DFT results

Formula, Space group, Theory, Result
SrH2Cl2, C2/m, r²SCAN+rVV10, absolute value of the nuclear quadrupole coupling constant of hydrogen 0.224 MHz; highest pure quadrupole resonance frequency of hydrogen 0.169 MHz; EFG tensor eigenvalue Vzz for Cl -1.73 ×10²¹ V/m²; electric field gradient asymmetry η at the chlorine nucleus 0.02; absolute value of the nuclear quadrupole coupling constant of chlorine 3.42 MHz; highest pure quadrupole resonance frequency of chlorine 1.71 MHz
orthorhombic Ni10ScCa, "Pmmm, no. 47", DFT-r2SCAN, absolute value of the nuclear quadrupole coupling constant of scandium 20.5 MHz; highest pure quadrupole resonance frequency of scandium 4.39 MHz
orthorhombic Y5Ge2Sb2, "Cmce, no. 64", r²SCAN+rVV10, absolute value of the nuclear quadrupole coupling constant of antimony 54.0 MHz; highest pure quadrupole resonance frequency of antimony 15.2 MHz
trigonal PuCaKF6, "P-31c, no. 163", r²SCAN+U, absolute value of the nuclear quadrupole coupling constant of calcium 2.76 MHz; highest pure quadrupole resonance frequency of calcium 0.591 MHz; EFG tensor eigenvalue Vzz for F 2.03 ×10²¹ V/m²; electric field gradient asymmetry η at the fluorine nucleus 0.54
tetragonal Rh5ScCa2Si2, "P4/mbm, no. 127", DFT-r2SCAN, absolute value of the nuclear quadrupole coupling constant of scandium 1.99 MHz; highest pure quadrupole resonance frequency of scandium 0.427 MHz; EFG tensor eigenvalue Vzz for Si 0.79 ×10²¹ V/m²; electric field gradient asymmetry η at the silicon nucleus 0.78
tetragonal RhTaHf2, "P4/mmm, no. 123", DFT-r2SCAN, absolute value of the nuclear quadrupole coupling constant of tantalum 2046 MHz; highest pure quadrupole resonance frequency of tantalum 438 MHz; EFG tensor eigenvalue Vzz for Rh -5.69 ×10²¹ V/m²; electric field gradient asymmetry η at the rhodium nucleus 0.00
monoclinic MnZnTb2O6, "P21/c, no. 14", r²SCAN+U, absolute value of the nuclear quadrupole coupling constant of manganese 10.8 MHz; highest pure quadrupole resonance frequency of manganese 3.19 MHz
CsLiRuF6, P312, DFT-r2SCAN, absolute value of the nuclear quadrupole coupling constant of lithium 0.010 MHz; highest pure quadrupole resonance frequency of lithium 0.005 MHz; EFG tensor eigenvalue Vzz for Ru -25.3 ×10²¹ V/m²; electric field gradient asymmetry η at the ruthenium nucleus 0.00; absolute value of the nuclear quadrupole coupling constant of ruthenium 282 MHz; highest pure quadrupole resonance frequency of ruthenium 84.5 MHz
tetragonal GaZnCu4TiSc, "P4/mmm, no. 123", DFT-r2SCAN, absolute value of the nuclear quadrupole coupling constant of titanium 4.11 MHz; highest pure quadrupole resonance frequency of titanium 0.880 MHz; EFG tensor eigenvalue Vzz for Cu 0.30 ×10²¹ V/m²; electric field gradient asymmetry η at the copper nucleus 0.73; absolute value of the nuclear quadrupole coupling constant of copper 1.61 MHz; highest pure quadrupole resonance frequency of copper 0.873 MHz
orthorhombic SrHAsO4·H2O, "Pbca, no. 61", DFT-r2SCAN, absolute value of the nuclear quadrupole coupling constant of arsenic 78.9 MHz; highest pure quadrupole resonance frequency of arsenic 39.4 MHz
InGa2Sn, P4/mmm, DFT-r2SCAN, absolute value of the nuclear quadrupole coupling constant of gallium 7.20 MHz; highest pure quadrupole resonance frequency of gallium 3.68 MHz; EFG tensor eigenvalue Vzz for Sn -3.05 ×10²¹ V/m²; electric field gradient asymmetry η at the tin nucleus 0.00
monoclinic FeAgGe2O6, "C2/c, no. 15", r²SCAN+U, absolute value of the nuclear quadrupole coupling constant of germanium 31.6 MHz; highest pure quadrupole resonance frequency of germanium 5.19 MHz
hexagonal BiPd3, "P63/mmc, no. 194", DFT-r2SCAN, absolute value of the nuclear quadrupole coupling constant of bismuth 95.9 MHz; highest pure quadrupole resonance frequency of bismuth 16.0 MHz
tetragonal Mo2VTi, "P4/mmm, no. 123", DFT-r2SCAN, absolute value of the nuclear quadrupole coupling constant of vanadium 0.466 MHz; highest pure quadrupole resonance frequency of vanadium 0.100 MHz; EFG tensor eigenvalue Vzz for Mo 0.41 ×10²¹ V/m²; electric field gradient asymmetry η at the molybdenum nucleus 0.00; absolute value of the nuclear quadrupole coupling constant of molybdenum 0.217 MHz; highest pure quadrupole resonance frequency of molybdenum 0.065 MHz
rhombohedral NbInF6, "R-3, no. 148", DFT-r2SCAN, absolute value of the nuclear quadrupole coupling constant of niobium 12.1 MHz; highest pure quadrupole resonance frequency of niobium 2.02 MHz; EFG tensor eigenvalue Vzz for F 3.84 ×10²¹ V/m²; electric field gradient asymmetry η at the fluorine nucleus 0.12
ScPt5Al, P4/mmm, DFT-r2SCAN, absolute value of the nuclear quadrupole coupling constant of aluminum 0.179 MHz; highest pure quadrupole resonance frequency of aluminum 0.054 MHz